DFT results

PET-MAD-S 1.6 (machine-learned potential) run on Sr2MgZnN [P4/mmm] finished: cell volume per atom = 24 A^3/atom
RPA@r2SCAN run on cubic In1 Ru2 Ta1 [Fm-3m] finished: formation energy = -0.4 eV atom⁻¹
DFT-PBEsol run on hexagonal Ba2 Co3 Pb4 Rh3 [P6/mmm], 1/1 superlattice (remark: doubtful) finished: magnetization M = 0.1 μ_B/atom
HSE06+D3 run on H1 I1 Se1 Zr1, two-dimensional crystal, bilayer, 180° twist, Se on top of I finished: calculated lowest direct band-gap energy E_dir = 0.973 eV, interlayer binding energy of the bilayer = 0.188 J m⁻²
SCAN run on tetragonal Cd1 Ru2 Y3 [P4/mmm] (remark: doubtful: it includes the strain energy of another functional's geometry) finished: formation energy = -0.4 eV atom⁻¹
RPA@r2SCAN run on cubic AlTe (aluminum monotelluride) [Fm-3m] finished: formation energy = -0.3 eV atom⁻¹
DFT (r2SCAN) run on monoclinic Ba1 O3 Sb1 [C2/m] (remark: doubtful) finished: effective mass of electrons = 0.27 m_e
RPA@r2SCAN run on rhombohedral Au1 Ni1 O2 [R-3m] finished: formation energy = -0.6 eV atom⁻¹
HSE06+D3 run on BSe (boron monoselenide), two-dimensional crystal, parallel-stacked bilayer, Se on top of B finished: VBM depth below vacuum = 6.0 eV
LAK run on HfSnPb [Amm2], 1 + 1 superlattice (remark: doubtful: it includes the strain energy of another functional's geometry) finished: formation energy = 0.2 eV atom⁻¹
DFT (r2SCAN) run on tetragonal Co1 Ni1 W8 [P4/m], 1/1 superlattice finished: magnetization M = 0.2 μ_B/atom
r2SCAN+rVV10 run on HfTiCr4 [Pmma], 2 + 2 superlattice finished: cell volume per atom = 14 A^3/atom
DFT (r2SCAN) run on monoclinic Mo5 Nb1 [C2/m] finished: density of states within about 0.4 eV of the Fermi energy = 0.517 states/eV per atom
RS-DDH run on rhombohedral Cu2 Ga1 In1 O4 [R-3m], 2/2 superlattice finished: calculated band-gap energy = 2.1 eV
PET-OMAD-S (machine-learned potential) run on tetragonal In1 Mg1 Zr2 [P4/mmm] finished: cell volume per atom = 21 A^3/atom
DFT (r2SCAN) run on orthorhombic Al1 Cd4 Ga1 Mg2 [Amm2], 1/1 superlattice (remark: doubtful: it includes the strain energy of another functional's geometry) finished: formation energy = 0.0 eV atom⁻¹
hybrid DFT (HSE06) run on monoclinic Ag2 As1 P1 Sn1 [P2/m], 1/1 superlattice finished: calculated band-gap energy = 0.0 eV
PBEsol+SOC run on tetragonal Fe1 Pd3 Pt4 [I4/mmm] finished: density of states within about 0.4 eV of the Fermi energy = 1.117 states/eV per atom, maximum local spin moment = 3.163 μB, highest atom-resolved orbital moment mL in absolute value = 0.069 μB
r2SCAN+D3(BJ) run on ZrSnPt2S2Se6 [Pm], 1 + 1 superlattice finished: effective mass of electrons = 0.53 m_e
rMS-RPBEl run on tetragonal Fe4 Mn2 Si1 Sn1 [P4/mmm], 1/1 superlattice finished: density of states within about 0.4 eV of the Fermi energy = 0.653 states/eV per atom, maximum local spin moment = 3.235 μB
BEEF-vdW run on LaSc3As2P2 [Cmmm], 1 + 1 superlattice finished: density of states within about 0.4 eV of the Fermi energy = 0.145 states/eV per atom
DFT-PBEsol run on rhombohedral Cs1 Ho1 S2 [R-3m] (remark: not the ground state) finished: cell volume per atom = 28 A^3/atom
hybrid DFT (HSE06) run on trigonal Hf1 Nb1 Se2 Te2 [P3m1] (remark: doubtful: it includes the strain energy of another functional's geometry) finished: formation energy = -0.9 eV atom⁻¹
optB88-vdW run on orthorhombic Ag1 Cu1 Hf1 Sn4 Zr1 [Pmm2], 1/1 superlattice finished: calculated band-gap energy = 0.0 eV
r2SCAN+D3(BJ) run on Bi2Se2ICl [P3m1], 2 + 2 superlattice finished: formation energy = -0.7 eV atom⁻¹
DFT (LDA) run on orthorhombic As1 Hf2 Sc1 [Cmcm] finished: density of states within about 0.4 eV of the Fermi energy = 0.826 states/eV per atom
BEEF-vdW run on Co2HfSi2 [I4/mmm] finished: formation energy = -0.7 eV atom⁻¹
DFT-PBEsol run on hexagonal Cr1 Ti5 [P-62m] finished: cell volume per atom = 16 A^3/atom
v2-sregTM run on orthorhombic Fe3 Nb1 Pt3 Ti1 [Pmm2], 1/1 superlattice (remark: doubtful) finished: magnetization M = 0.6 μ_B/atom
DFT-PBEsol run on tetragonal Hf1 O2 Ti1 Y6 [P4/mmm], 1/1 superlattice finished: cell volume per atom = 21 A^3/atom
DFT (r2SCAN) run on cubic Ba1 P1 Rb1 [F-43m] finished: effective mass of electrons = 0.27 m_e
DFT (r2SCAN) run on orthorhombic As1 Mg2 P1 Sr1 [Cmmm], 1/1 superlattice finished: effective mass of electrons = 0.29 m_e